Calculations on a Ti monomer on Cu(110) with r2SCAN+rVV10 yield a distance to the nearest Cu atom (at the easiest hop's saddle) of 2.40 Å, a height above the clean surface's outermost atom (at the easiest hop's saddle) of 1.22 Å, a Bader charge (at the easiest hop's saddle) of 1.05 e and a magnitude of its Hirshfeld spin moment (at the easiest hop's saddle) of 1.67 μB.